gas-phase ion-pair formation e⁻ + GaF3(NCMe) → GaF2(NCMe)⁺ + F⁻ + e⁻, NCMe: acetonitrile by r2SCAN-D4//ωB97X-D3(BJ) (remark: not checked against measurements) → E$_{th}$ (thermochemical, 0 K) 9.07 eV
freestanding (11$\bar{2}$0)-oriented film of wurtzite ZnO (P63mc, 6 cation layers thick), adsorbate-free by r2SCAN+rVV10 (remark: not checked against measurements) → cation-plane spacing d(1–2), numbered from the outermost plane, mean of top and bottom 1.327 angstrom, cation-plane spacing d(2–3), numbered from the outermost plane, mean of top and bottom 1.703 angstrom, cation-plane spacing d(3–4), numbered from the outermost plane, mean of top and bottom 1.557 angstrom
amorphous Ta$_{36}$Si$_{14}$N$_{50}$ with one Ta atom replaced by La, mean value over the sites sampled by r2SCAN (remark: not checked against measurements; a learned potential made the glass; only 1 site gave a value) → E$_{sub}$ (vs. bulk La and bulk Ta) -1.01 eV
amorphous In-Ga-Zn oxide (In:Ga:Zn = 4:1:1), O atom (bonded to 3 In; 3.77 Å from the defect) at interstitial H (charge -1; as H on metal; nearest metals In at 1.9 Å, In at 2.1 Å, In at 2.9 Å, In at 3.0 Å and Zn at 3.4 Å) by r2SCAN (remark: such values missed their lab check; a learned potential made the glass; usually not the lowest form at this charge) → ¹⁷O quadrupolar coupling constant C_Q 3.84 MHz, EFG asymmetry parameter η 0.59
OH-terminated amorphous SiO$_2$ (4.1 OH nm⁻²), surface O atom (bonded to Si, and to C of the adsorbate; 0.4 Å below the adsorbate-free surface's top heavy atom) beside reacted CF2 (inserted into a surface Si-O bond), 0.69 nm⁻² coverage by r2SCAN+rVV10 (remark: one small patch, and a learned potential made the glass; the surface is metastable, as it has a lower form; other products may be lower) → O–Si bond length 1.63 angstrom, distance from surface O to the bonded C atom of the adsorbate 1.38 angstrom
monoclinic hafnium oxide (P2$_1$/c, no. 14), O vacancy neighboring a substitutional Nb impurity at the Hf site, O site in a shell of 4 Hf, mean radius 2.20 Å, charge states -2 and -3 with net moments of 1 μB and 2 μB respectively, the -3 state being metastable by HISS (remark: such values missed their lab check) → lattice relaxation energy in charge state -2, starting from the relaxed structure of charge state -3 0.86 eV, mean number of phonons emitted (Huang–Rhys factor) on relaxing in charge state -2 from the charge -3 geometry 24, effective vibrational energy ħΩ of the charge -2 state along the -2/-3 configuration coordinate 28 meV, effective vibrational energy ħΩ of the charge -3 state along the -2/-3 configuration coordinate 28 meV
Mo(110) with half a monolayer of O adsorbed at three-fold hollows in a (2×1) pattern, Sn atom (bonded to 4 N, and to 2 O of the surface) of intact adsorbed Sn(NMe2)4, 0.89 nm⁻² coverage by r2SCAN+rVV10 → distance from Sn to its nearest bonded N neighbour 2.05 angstrom, Sn-N bond length (max) 2.27 angstrom, d$_{min}$(Sn_ads–O_surf) 2.25 angstrom, distance from Sn to the farthest surface O atom bonded to it 2.34 angstrom, height above the topmost non-hydrogen atom of the adsorbate-free surface 1.9 angstrom
clean MgO(100) surface, O atom (bonded to C, and to Mg of the surface; one of 2 alike) of intact adsorbed CO2, 0.71 nm⁻² coverage by r2SCAN ΔSCF on r2SCAN+rVV10 geometries (remark: not checked against measurements) → O 1s XPS chemical shift referenced to the O atom bonded to C in the free CO$_2$ molecule -5.32 eV, initial-state component of the O 1s binding energy shift with respect to O bound to C in gaseous CO$_2$ -3.27 eV, final-state contribution to the O 1s core-level shift relative to O bonded to C in gas-phase CO$_2$ -2.05 eV
hydroxylated α-Al$_2$O$_3$(0001) termination with 15.3 μ-OH/nm², surface O atom (bonded to Al, and to Si of the adsorbate; 0.5 Å above the adsorbate-free surface's top heavy atom) beside intact adsorbed Si2Cl6, 0.73 nm⁻² coverage by PBEsol ΔSCF on r2SCAN+rVV10 geometries (remark: its lab check passed, but had no case like this; partly dissociated, with a bond stretched by over 18%; a bond of the surface opens) → binding energy E$_b$ of the oxygen 1s level with respect to the vacuum level of the surface without adsorbates (calibrated to one measured line) 534.78 eV, oxygen 1s core-electron binding energy shift (ΔCEBE) from the same level in the substrate 0.43 eV
amorphous SiO$_2$ film on amorphous InGaZnO$_4$, Ga atom (bonded to 5 O at 1.83 to 2.17 Å; 6.5 Å into the amorphous InGaZnO4 from the interface) in a stack by PBEsol ΔSCF on HSE06 geometries (remark: atoms' shifts narrowly missed their lab check; one small model of the interface) → Ga 2p CLS vs. mean BE inside a-InGaZnO$_4$ -0.19 eV, initial-state Ga 2p core-level shift with respect to the average line position inside the a-InGaZnO$_4$ -0.20 eV, electronic relaxation contribution to the Ga 2p BE shift from the average over interior gallium atoms of the amorphous InGaZnO$_4$ 0.01 eV
a single Cu adatom on Rh(111) by RPBE (remark: the same calculation in r2SCAN+rVV10 missed its lab check on barriers) → adatom migration barrier for hopping in the most favorable direction 0.101 eV
amorphous SiC:H with a hydrogen content of 42 at.% (simulation cell Si$_{40}$C$_{44}$H$_{60}$), one Ar atom, in the limiting constriction of one cell, whose centre lies 1.6 Å from the nearest atom of the undistorted network, shortest contact 2.02 Å for Ar···H by r2SCAN on r2SCAN+rVV10 geometries (remark: not checked against measurements; the glass is a bond-switching model) → permeation barrier (highest point on the lowest-barrier path through the glass, relative to the free gas) 1.59 eV, overall diffusion barrier along the optimal minimum-energy path (MEP) through the glass, referenced to the lowest-energy site 1.30 eV
InGaZnO$_4$ (amorphous, low density, 4.75 g/cm³), In atom (bonded to 5 O; 3.54 Å from the defect) at an O vacancy (charge +2; the missing O was bonded to 2 In and 1 Zn; nearest metals In at 2.2 Å, Zn at 2.3 Å, In at 2.4 Å, Ga at 3.2 Å and In at 3.5 Å) by LAK on r2SCAN geometries (remark: such values missed their lab check, which had only other elements; a learned potential made the glass; includes a lasting rearrangement of the glass) → ¹¹⁵In quadrupolar coupling constant C_Q 349 MHz
clean RuAl(110) surface, Zr atom (bonded to 4 Cl, and to Ru of the surface) of intact adsorbed ZrCl4, 1.00 nm⁻² coverage by RPBE ΔSCF on r2SCAN+rVV10 geometries (remark: its lab check passed, but had no case like this; its calibration, in a metal, may not carry over; less sure for a transition metal in a compound) → Zr 3d5/2 core-level binding energy relative to E$_F$ (calibrated against one experimental peak) 180.10 eV
V_O–2H complex near the interface of a-Al$_2$O$_3$ on a-In$_3$GaZn$_2$O$_8$, distance from interface 1 into the amorphous Al$_2$O$_3$: 5.2 Å by r2SCAN (remark: one site in one model; the passivant doesn't stay bonded at the defect; the same calculation in HSE06 missed its lab check) → Fermi level above the amorphous In$_3$GaZn$_2$O$_8$ VBM at which charge states +4 and +2 have equal formation energy 0.79 eV
Si surface vacancy on Si/Ta-terminated C40-TaSi$_2$(11$\bar{2}$0), ideal bulk truncation, energetically most favorable termination by PBEsol + transition-state theory with r2SCAN vibrations (remark: the same calculation in r2SCAN missed its lab check on pure metals' adatoms; its lowest form is Si vacancy plus Si on Ta's site plus Ta on Si's site; this ideal face wouldn't be stable in equilibrium) → log10 D$_{defect}$ (cm²/s) at 300 °C, ∥ [001] -18.3, log10 of the surface-layer thickness–diffusivity product for mass transport (δD, cm^3 s^-1), 100 °C, along [001], at exact stoichiometry -53.2, log10 of the surface-layer thickness–diffusivity product for mass transport (δD, cm^3 s^-1), 300 °C, along [001], at exact stoichiometry -37.5, log10 of the surface-layer thickness–diffusivity product for mass transport (δD, cm^3 s^-1), 400 °C, along [001], at exact stoichiometry -33.1
clean Pt(111) compared with amorphous SiO$_2$ with an OH density of 4.1 nm⁻², initial uptake of HfCl4 after the inhibitor acetic acid (100 Pa; a layer with a one-molecule gap in each cell wherever it stays), p$_{precursor}$ = 10 Pa by transition-state theory on optB88-vdW//r2SCAN+rVV10 (no better than guessing on published processes) (remark: r2SCAN+rVV10 missed its lab check on sticking probabilities; first steps on ideal surfaces, not a film's selectivity; one patch of a glass that a learned potential made; the slab has a lower form; this approach missed its lab check on selectivity; uptake on Pt(111) is rough; uptake on SiO2 may be too low) → log10 of the uptake rate ratio of Pt(111) to SiO$_2$ at 150 °C -0.3
lanthanum-doped Hf$_{0.5}$Zr$_{0.5}$O$_2$, monoclinic P21/c polymorph, 6.25% cation-site substitution, 1.56% of O sites vacant as compensation, coherent with the (001) plane of the polar phase at -3% biaxial strain, in its own most stable orientation, one SQS supercell (Hf$_{15}$Zr$_{15}$La$_2$O$_{63}$) by LDA (remark: not checked against measurements) → mean static relative permittivity at constant strain 18.1, out-of-plane static dielectric constant (constant strain, long axis parallel to the film normal, twofold axis perpendicular to it) 16.1, one third of the trace of the optical dielectric tensor 5.20, minimum principal value of the static relative permittivity tensor at fixed strain 15.8, intermediate principal static dielectric constant at constant strain 18.8, highest principal static relative permittivity at constant strain 19.8
isolated neutral Ni–Tl diatomic system, state: lowest found, energy reference: free atoms by scalar-relativistic CCSD(T) (remark: not checked against measurements; lacks spin-orbit coupling, which matters here) → interatomic potential energy U(r) at r = 1.8 Å 3.705 eV, interatomic potential energy U(r) at r = 2 Å 0.329 eV, interatomic potential energy U(r) at r = 2.2 Å -1.218 eV
HF* → F* + H* on Ni/Si-terminated NiSi(111) by rev-vdW-DF2 (remark: not checked against measurements) → surface reaction energy ΔE, each adsorbate in its own cell -2.13 eV
tungsten disilicide (I4/mmm, no. 139), (213)-oriented surface, axes: 3.2 × 3.2 × 7.9 Å by r2SCAN+rVV10//rev-vdW-DF2 (remark: not checked against measurements) → surface energy 2.97 J/m²
gaseous Mo4F20 in the saturated vapor over solid Mo4F20, molecular crystal, space group C2/m, 1 formula unit per primitive cell by r2SCAN+rVV10//rev-vdW-DF2 (remark: the same calculation in rev-vdW-DF2 missed its lab check on differences between like compounds; melting and decomposition are ignored; the crystal's vibrations may need more k-points; a very soft mode may overstate the entropy and pressure) → equilibrium mole fraction at the temperature corresponding to a vapor pressure of 1 mmHg 1
a bilayer of WSSe (S-W-Se from the bottom) on MoSSe (Se-Mo-S from the bottom) in AbA BaB stacking, sites lettered from the bottom, anions in capitals, strained to a common lattice by optB86b-vdW (remark: not checked against measurements) → vacuum-aligned VBM (upper-side vacuum) -4.795 eV, E$_C$ − E$_{vac}$,top -3.787 eV
bare C54-phase TiSi$_2$(001), C atom (bonded to H and 2 C, and to Si of the surface) of intact adsorbed pyrrole, 0.64 nm⁻² coverage by PBEsol ΔSCF on r2SCAN+rVV10 geometries (remark: its lab check passed, but had no case like this; the thin slab distorts; the surface is metastable, as it has a lower form) → C 1s core-level binding energy relative to E$_F$ (calibrated against one experimental peak) 284.70 eV